First-principles data

CuBC4N4 (copper(I) tetracyanoborate) [P-43m, No. 215], Co-for-Cu substitution, 1 of 4 replaced by PBEsol => total magnetic moment per cell 2 μ_B, maximum local spin moment 1.715 μ_B
Y2H2ClI3 [P3m1, No. 156], neutral Y-site vacancy (site 1 of 2), 32-atom simulation cell by MS1 (remark: doubtful) => total magnetic moment per cell 2.906 μ_B
Bi4Si3O12 (bismuth orthosilicate) [I-43d, No. 220], Ti-for-Bi substitution, 1 of 8 replaced by PBEsol+SOC => total magnetic moment per cell 0.991 μ_B, maximum local spin moment 0.796 μ_B, largest magnitude of the atomic orbital moment μL 0.001 μ_B
MnGeCl4 [C2/m, No. 12], neutral Mn-site vacancy, 36-atom simulation cell by r2SCAN+rVV10 => total magnetic moment per cell 23 μ_B, maximum local spin moment 4.523 μ_B
Na2CdSnO4 [P2/m, No. 10], neutral Na-site vacancy (site 1 of 2), 32-atom simulation cell by r²SCAN => total magnetic moment per cell 1 μ_B, maximum local spin moment 0.119 μ_B
CuGaCl2I2 [P1, No. 1], neutral Ga-site vacancy, 36-atom simulation cell by r2SCAN+rVV10 => total magnetic moment per cell 1 μ_B, maximum local spin moment 0.300 μ_B
AlB2PAs2 [Imm2, No. 44], neutral As-site vacancy, 30-atom simulation cell by PBE0 => total magnetic moment per cell 1 μ_B, maximum local spin moment 0.233 μ_B
Sr3CaS4 [P4/mmm], N substituting for S (next to 6 Sr), 1 in 16 by PBEsol+SOC => total magnetic moment per cell 1.011 μ_B, maximum local spin moment 0.536 μ_B, largest magnitude of the atomic orbital moment μL 0.003 μ_B
KGaH [C2/m], Ba substituting for K, 1 in 24 by r²SCAN (remark: doubtful) => total magnetic moment per cell 0.001 μ_B, maximum local spin moment 0.000 μ_B
ordered CaGe0.5Si0.5N2 [I-4, No. 82], Bi-for-Si substitution, 1 of 4 replaced by vdW-DF => total magnetic moment per cell 1 μ_B, maximum local spin moment 0.196 μ_B
Ba2AuP [R-3m], neutral P vacancy, 28-atom cell by r²SCAN (remark: doubtful: the moment doesn't fit the electron count, so bands are partly filled on this k-mesh) => total magnetic moment per cell 1.25 μ_B, maximum local spin moment 0.022 μ_B
tetragonal strontium hafnate, Sc-for-Sr substitution, 1 of 6 replaced by r²SCAN => total magnetic moment per cell 1 μ_B, maximum local spin moment 0.688 μ_B
Sr4HgSn2 [R-3m, No. 166], Bi-for-Sn substitution, 1 of 8 replaced by r²SCAN (remark: doubtful) => total magnetic moment per cell 1 μ_B
MgZn3Sn2O8 [Imm2], Cu substituting for Zn (6-fold site), 1 in 6 by r2SCAN+rVV10 => total magnetic moment per cell 1 μ_B, maximum local spin moment 0.691 μ_B
Y3Sc5N8 [C2/m, No. 12], neutral Sc-site vacancy (site 1 of 3), 32-atom simulation cell by r²SCAN (remark: doubtful: the moment doesn't fit the electron count, so bands are partly filled on this k-mesh) => total magnetic moment per cell 2.804 μ_B, maximum local spin moment 0.466 μ_B
Ca2NiN2 [I4/mmm, No. 139], In-for-Ni substitution, 1 of 6 replaced by PBEsol+SOC (remark: doubtful) => total magnetic moment per cell 1.059 μ_B
hexagonal elpasolite Cs2NaGaF6, Sr-for-Cs substitution (19-fold site), 1 of 8 replaced by r²SCAN => total magnetic moment per cell 1 μ_B
BaCuCrTe3 [P21/m, No. 11], neutral Ba-site vacancy, 24-atom simulation cell by r2SCAN+rVV10 (remark: doubtful: the moment doesn't fit the electron count, so bands are partly filled on this k-mesh) => total magnetic moment per cell 10.95 μ_B, maximum local spin moment 3.366 μ_B
LiTl2FeF6 [Fm-3m, No. 225], neutral He interstitial defect, 30-atom simulation cell by r²SCAN => total magnetic moment per cell 15 μ_B, maximum local spin moment 4.161 μ_B
ZrSn3S8 [P-3m1, No. 164], Br-for-S substitution (site 4 of 4), 1 of 24 replaced by rev-vdW-DF2 (remark: doubtful) => total magnetic moment per cell 0.208 μ_B, maximum local spin moment 0.019 μ_B
K2Mn3S4 [P2/c, No. 13], neutral H interstitial defect, 36-atom simulation cell by TM (remark: not the ground state) => total magnetic moment per cell 59 μ_B, maximum local spin moment 4.332 μ_B
beta-cristobalite silica [I-42d, No. 122], Bi-for-Si substitution, 25% Bi-doped by mBJ => total magnetic moment per cell 1 μ_B, maximum local spin moment 0.378 μ_B
wurtzite-derived magnesium germanium nitride, Bi-for-Ge substitution, 1 of 8 replaced by LDA => total magnetic moment per cell 0.925 μ_B, maximum local spin moment 0.172 μ_B
W3MoSe3Te5 [P3m1], Nb substituting for W (next to 6 Se), 1 in 9 by r2SCAN0 (remark: doubtful) => total magnetic moment per cell 0.333 μ_B, maximum local spin moment 0.060 μ_B
CsK3Au2Sb2 [Pm], neutral Cs vacancy, 32-atom cell by r2SCAN+rVV10 => total magnetic moment per cell 1 μ_B, maximum local spin moment 0.074 μ_B
RbAg3Te2 [P-3m1, No. 164], neutral Te-on-Ag antisite, 36-atom simulation cell by PBEsol (remark: doubtful) => total magnetic moment per cell 0.444 μ_B, maximum local spin moment 0.089 μ_B
cubic magnesium peroxide, Ir-for-Mg substitution, 1 of 8 replaced by PBEsol => total magnetic moment per cell 0.999 μ_B, maximum local spin moment 0.077 μ_B
LaNiO6At [P312, No. 149], neutral H interstitial defect, 27-atom simulation cell by r2SCAN+rVV10 => total magnetic moment per cell 1 μ_B, maximum local spin moment 0.617 μ_B
TlCuMnSe2 [I-4m2, No. 119], Bi-for-Mn substitution, 1 of 5 replaced by GAM (remark: not the ground state) => total magnetic moment per cell 19 μ_B, maximum local spin moment 4.260 μ_B
SrCuTaS4 [P21/m, No. 11], Mg-for-Cu substitution, 1 of 4 replaced by PBEsol (remark: doubtful: it relaxed to a cell whose proportions differ from the given one's by over 8%) => total magnetic moment per cell 1 μ_B, maximum local spin moment 0.209 μ_B
cinnabar (mercury sulfide) [P3221, No. 154], Ir-for-Hg substitution, 1 of 12 replaced by r2SCAN+rVV10 => total magnetic moment per cell 1 μ_B, maximum local spin moment 0.463 μ_B
BaNiO3 (barium nickelate) [P63mc, No. 186], Re-for-Ni substitution, 1 of 6 replaced by BEEF-vdW => total magnetic moment per cell 3 μ_B, maximum local spin moment 1.071 μ_B